First-principles data

Compound; Symmetry; Case; Method; Remark; Effective Ea of diffusion by the V vacancy mechanism at 300 °C, basal plane, sum of formation and migration energies [eV]; Arrhenius activation energy of D⊥c for the Si antisite-vacancy pair at 300 °C, including defect formation and migration [eV]
VSi2; P6222; 0.2 at.% excess Si; r²SCAN + dilute-defect thermodynamics; "this method missed its lab check on diffusion in compounds; a lower path may exist; uses lower magnetic states in which it wasn't relaxed"; 4.76; 4.66